First-principles data

CaSrICl3 in R3m; revTPSS (remark: doubtful: it relaxed to a cell whose proportions differ from the given one's by over 8%); formation energy -2.3 eV per atom
Co2GeNiSi in P-6m2, hexagonal; PBEsol; formation energy -0.3 eV per atom
NZr2 in R-3m, rhombohedral; RPA@r2SCAN; formation energy -1.2 eV per atom
Y6Al2C in Fm-3m; revTPSS (remark: doubtful: it includes the strain energy of another functional's geometry); formation energy -0.4 eV per atom
C2HfSb2Sc3 in P3m1, trigonal; LDA; formation energy -0.9 eV per atom
PbSSnTe in P21/m, monoclinic; vdW-DF-cx; formation energy -0.5 eV per atom
AlCuLaSi2 in I-4m2, tetragonal; HSE06 (remark: doubtful: it includes the strain energy of another functional's geometry); formation energy -0.5 eV per atom
H2HfTe in R3m, rhombohedral; PET-OMAD-S (machine-learned potential); formation energy -0.6 eV per atom
PtSn in Pnma, orthorhombic; MACE-MPA-0 (machine-learned potential); formation energy -0.5 eV per atom; vs expt.: PtSn (NiAs type, P63/mmc): formation enthalpy = -117 kJ/mol (298 K)
Cs2CaZn2Se3S in Cm; r2SCAN+rVV10; formation energy -1.4 eV per atom
AlGaIn2P4 in I-42m, tetragonal; r2SCAN; formation energy -0.5 eV per atom
BaCaCd2Zn2 in P-3m1, trigonal; PET-OMat-S (machine-learned potential); formation energy -0.3 eV per atom
AsCsF6K in P3m1, trigonal; HSE06; formation energy -2.4 eV per atom
half-Heusler GeIrNb in F-43m, cubic; rSCAN; formation energy -0.7 eV per atom
Br2GeI in C2/m, monoclinic; PET-OMat-S+D3(BJ) (machine-learned potential); formation energy -0.8 eV per atom
SrCa3Cl4Br4 in Cm; BLYP (remark: doubtful: it includes the strain energy of another functional's geometry); formation energy -2.4 eV per atom